Computed values

VASP (HSE06 single points, Freysoldt) run on lone Ta in HfO2 at Δμ(O) = −4 eV finished: trap depth of the first electron = 1.18 eV, optical ionization energy of the first trapped electron = 1.81 eV, binding energy = 0.000 eV